Formula, System, Method, Remark, Result
a free-standing (011) film of 8 cation layers cut from polar orthorhombic (Pca21) Hf0.5Zr0.5O2, "polar axis c, Hf and Zr in alternate planes, 1×2 cell, with 1 × (F⁻ added on the positive face and O replaced by F on the negative face) per 75 Å² cell", r²SCAN on r²SCAN+rVV10 geometries, not checked against measurements, energy of the parent bulk crystal relative to the bulk monoclinic (P21/c) phase 54.6 meV per cation; ΔE_vac (P+ surface minus P− surface) -0.22 eV
freestanding (111)-oriented cubic Fm-3m HfO2 thin film with a thickness of 4 cation layers, "clean surface, symmetry-constrained", LDA on r²SCAN+rVV10 geometries, not checked against measurements, energy of the parent bulk crystal relative to the bulk monoclinic (P21/c) phase 166.0 meV per cation
"free-standing ZrO2 slab (parent phase: polar orthorhombic Pca21, orientation: (111), cation layers: 3)", "polar axis along c, clean surfaces", r²SCAN+rVV10, not checked against measurements, energy of the parent bulk crystal relative to the bulk monoclinic (P21/c) phase 34.8 meV per cation; ΔE_vac (P+ surface minus P− surface) -0.77 eV